r2SCAN meta-GGA gives Li5BrCl4 [R-3m] a G-modulus of 22 GPa and an elastic modulus of 55 GPa. r²SCAN+rVV10 gives Sr3TiO5 [#140] a G-modulus of 51 GPa and an elastic modulus of 128 GPa. r²SCAN+U+rVV10 predicts that Mo7SeBr16Cl8 [#8] has a G-modulus of 7 GPa and an elastic modulus of 17 GPa. r²SCAN+rVV10 predicts that YAl [#63] has a G-modulus of 39 GPa and an elastic modulus of 97 GPa.